BaCaZnO₃ [#63]
functional: r2SCAN meta-GGA
remark: elastically unstable
crystal density: 5.11 g/cm3

C₄H₈BF₄LiO [#14]
functional: r2SCAN+rVV10
crystal density: 1.62 g/cm3